Computed values

When an N dangling bond (backed by three Ga) near the interface of Si3N4 on the polar faces of GaN (0.8 Å into the GaN from interface 2, the N face, (000-1), of GaN against Si3N4, total charge 0, reaction: N-H + H′2 → N-H′ + HH′) is calculated with RPBE (remark: one path at one site in one model; an end point may not be fully relaxed; more than one step, with one saddle converged; the path dips below its start; not checked against measurements), the forward barrier is 0.60 eV.
When the gas-phase reaction NH3 → NH2 + H is calculated with a collision-limit estimate on PBE0-D3(BJ) with Lindemann falloff (remark: not checked against measurements), the log10 of an upper bound on the rate constant in s⁻¹ (300 °C, in 100 Pa of N2) is -28.5.
When an O atom (bonded to 3 In and 1 Zn; 3.23 Å from the defect) at interstitial H (charge -1; as H on metal; nearest metals In at 1.8 Å, Zn at 1.9 Å, In at 2.7 Å, Zn at 2.8 Å and Zn at 3.6 Å) in a-In–Ga–Zn–O with cation ratio In:Ga:Zn = 5:1:3 is calculated with LAK on r2SCAN geometries (remark: such values missed their lab check; a learned potential made the glass; usually not the lowest form at this charge), the quadrupole coupling C_Q of ¹⁷O is 1.56 MHz.
We ran rev-vdW-DF2//r2SCAN+rVV10 on the reaction O-H* + Ru(EtCp)2 → O-Ru(EtCp)* + EtCpH (Ru(EtCp)2 = bis(ethylcyclopentadienyl)ruthenium) at a full inhibitor layer of trimethoxy(propyl)silane (bound by Si(nPr)(OMe)3 + H* → SiC5H13O2* + CH4O; 1.6 per nm²), less one molecule per cell, on amorphous Ta2O5 with 4.7 OH per nm² (1.27 nm² cell) (remark: not checked against measurements; one patch of a glass that a learned potential made; the slab has a lower form) and found that its reaction energy (from the separated reactants to the adsorbed products) is -0.32 eV and its reaction energy (from the separated reactants to the separated products) is 1.71 eV.
When a complex of B-for-Al and Sc-for-Al substitutions at a (10-10)-plane 180° domain wall in the wurtzite phase of AlN (IDB* inversion domain boundary, zigzag, net defect charge 0e, x, y, z = (0.333, 0.667, 0) and (-0.333, 0.333, -0.5) in the nonpolar parent phase, one defect in every 93 Å² of boundary) is calculated with LDA on r2SCAN+rVV10 geometries (remark: not checked against measurements), the binding energy to the wall (positive if they attract) is 0.126 eV and the size of its energy difference between the two domains is 0.082 eV.
When the reaction Hf-O + HCl → Hf-Cl + H-O of one molecule with one Hf-O bond in HfO2 with an amorphous structure (for one 2.21 Å Hf–O bond chosen for its low-energy transition state, attacked Hf coordinated by 7 O, leaving O by 3 Hf, Hf–O–Hf angles 93° and 122° to that bond) is calculated with PBE0-D3(BJ) on r2SCAN+rVV10 geometries (remark: the same calculation in r2SCAN+rVV10 missed its lab check on reaction energies; a learned potential made the glass; other bonds change too; the search is unsure in glasses with a metal; the molecule falls apart with no barrier; the attacked bond doesn't fully break; includes a lasting rearrangement of the glass), the reaction energy (from the free gas and the empty glass, negative if favourable) is 0.64 eV.
We ran DFT-r2SCAN on a Zn vacancy with added 2 H near the interface of amorphous HfO2 on amorphous InGaZn4O7 (2.2 Å into the amorphous InGaZn4O7 from interface 1) (remark: one site in one model; the passivant doesn't stay bonded at the defect; the defect moves or rebonds away from this site; this method missed its lab check) and found that its O-H bond length (charge state +3) is 0.980 Å, its harmonic O-H stretch wavenumber (charge state +3) is 3491 cm-1, its anharmonic O-H stretch wavenumber (charge state +3) is 3271 cm-1, its harmonic O-D stretch wavenumber (charge state +3) is 2542 cm-1 and its anharmonic O-D stretch wavenumber (charge state +3) is 2425 cm-1.
We ran rev-vdW-DF2 on a layer of atomic N on the Ir(111) surface (θ_N = 10.3 atoms/nm²) (remark: this method missed its lab check on pure metals; metastable, as a structure with two adatoms bonded lies lower) and found that its mean adsorption energy per N atom (N taken from gaseous NH3 minus 3/2 H2, negative if exothermic) is 1.19 eV.
We ran DFT-r2SCAN on the 10 non-hydroxyl O atoms (those within 4 Å of the defect) at interstitial H (charge -1; as a hydroxyl; nearest metals In at 2.4 Å, In at 2.6 Å, In at 2.6 Å, In at 2.9 Å and In at 3.0 Å) in amorphous InZnO_x (In/Zn = 5/1) (remark: not checked against measurements; a learned potential made the glass; it may ionize in a larger cell; metals trap two of the electrons, and in HSE06 such forms are almost never as stable as charge +1; includes a lasting rearrangement of the glass; without the cell's charged background, about 0.2 eV higher per unit of positive charge) and found that its mean initial-state O 1s binding-energy shift (relative to the same atoms without the defect) is -0.06 eV.
When the gas-phase dissociative ionization e⁻ + PdCpF → PdCp⁺ + F + 2 e⁻ is calculated with B2GP-PLYP-D3(BJ)//ωB97X-D3(BJ) (remark: not checked against measurements; a ground state's spin is unsure), the thermochemical threshold energy at 0 K is 10.47 eV.
We ran r2SCAN+rVV10 on SiMe3(NHSiMe3) adsorbed on Ru(0001), with a full layer of H in fcc hollows (associative (non-dissociative) adsorption at 0.99 nm⁻²) and found that its deformation energy of the surface is 0.00 eV, its deformation energy of the adsorbate is 0.05 eV, its interaction energy of the deformed adsorbate and surface is -0.68 eV and its nonlocal dispersion term of the adsorption energy is -0.58 eV.
When a Zn atom (bonded to 4 O; 3.41 Å from the defect) at an O vacancy holding one H (charge +1; as H on metal; the missing O was bonded to 4 Zn; nearest metals Zn at 2.0 Å, Zn at 2.1 Å, Zn at 2.2 Å, Zn at 2.6 Å and Zn at 3.6 Å) in amorphous InZnO_x (In/Zn = 1/5) is calculated with DFT-r2SCAN (remark: such values missed their lab check; a learned potential made the glass; includes a lasting rearrangement of the glass; the sign means little, as η is near 1), the quadrupole coupling C_Q of ⁶⁷Zn is 16.0 MHz and the field-gradient asymmetry η is 0.93.
When the aqueous conversion of [Cu(S2O3)(H2O)3] (square pyramidal, doublet, ligand bound by 1 S and 1 sulfuryl O) to [Cu(S2O3)(H2O)5] (octahedral, doublet, ligand bound by 1 S) (balanced by liquid water; ligand, in any protonation state: thiosulfate) is calculated with r2SCAN-D4/SMD//B3LYP-D4 with no outer waters (remark: not checked against measurements), the standard Gibbs energy change at 25 °C is 16.0 kJ/mol.
When an O atom (bonded to 2 In and 1 Ga; to 3 In without the defect; 3.65 Å from the defect) at interstitial H (charge -1; as a hydroxyl; nearest metals Zn at 2.5 Å, In at 2.5 Å, In at 2.6 Å, Zn at 2.6 Å and In at 3.6 Å) in InGaZnO4 (amorphous, low density, 5.24 g/cm³) is calculated with LAK on r2SCAN geometries (remark: such values missed their lab check; a learned potential made the glass; metals trap two of the electrons, and in HSE06 such forms are almost never as stable as charge +1; includes a lasting rearrangement of the glass; the sign means little, as η is near 1), the quadrupole coupling C_Q of ¹⁷O is 3.94 MHz.
When the loss of one H atom from adsorbed CH3CH2OH to the Rh(111) surface, leaving CH3CHOH* and H*, at a CO precoverage of 9.9 per nm² (simulation cell of 1.01 nm² in the surface plane) is calculated with harmonic transition-state theory on rev-vdW-DF2 (remark: this method missed its lab check on clean surfaces' barriers; includes a transfer of charge that depends on the cell, and is probably overstated; the barrier may be too high, as the path starts above the reactants' lowest state; the barrier may be too low, as DFT didn't follow the whole path), the log10 of the backward rate constant in s⁻¹ (300 °C, per site at unit coverages) is 6.7.
We ran r2SCAN ΔSCF on r2SCAN+rVV10 geometries on a Hf atom (in ClHHfO; bonded to O and Cl, and to 3 O of the surface) of the adsorbed product of the step (O)2HfCl2* + H2O → (O)2HfCl(OH)* + HCl (earlier: HfCl4 binds at O-H and loses Cl as HCl, then the grafted group loses Cl as HCl to another O-H) on amorphous SiO2 bearing 4.1 OH groups per square nanometer (adsorbed at an areal density of 0.69/nm²) (remark: not checked against measurements; one small patch, and a learned potential made the glass; the surface is metastable, as it has a lower form; the product may have lower forms; less sure for a transition metal in a compound) and found that its core-level Hf 4f7/2 binding-energy shift (relative to Hf bonded to 4 Cl in gaseous HfCl4) is -1.19 eV, its initial-state part of the Hf 4f7/2 shift (relative to Hf bonded to 4 Cl in gaseous HfCl4) is -0.95 eV and its final-state (screening) part of the Hf 4f7/2 shift (relative to Hf bonded to 4 Cl in gaseous HfCl4) is -0.24 eV.